Calculated properties

## Tl2ErYSe4 (P2/m)
HSE06 results
remark: 4f levels left out
calculated band gap E_g: 1.66 eV

## MnGa2PuO8 (Cmmm)
HSE06 results
calculated band gap E_g: 1.87 eV

## VMo4 (C2/m)
r²SCAN results
calculated band gap E_g: 0.00 eV

## YNiAs (P6_3/mmc)
r²SCAN results
calculated band gap E_g: 0.00 eV

## La2NiAu (P2_1/m)
r²SCAN results
calculated band gap E_g: 0.00 eV

## CsAuC2 (P4/mmm)
r²SCAN results
calculated band gap E_g: 2.07 eV

## C6H12N10O3 (P-1)
HSE06 results
calculated band gap E_g: 5.41 eV

## Tl3NbO4 (Imm2)
HSE06 results
calculated band gap E_g: 3.35 eV